Calculated properties

Calculations on the Fe interstitial (Fe_i) in monoclinic HfO2 in P2_1/c, No. 14 (total magnetic moment 4 μB for q = +2 and 3 μB for q = +1) with r2SCAN (remark: the spin is unsure; a lower electronic state was found; such barriers missed their lab check, and real ones can be far lower) yield an electron capture barrier from Marcus theory (initial charge state +2) of 0.39 eV.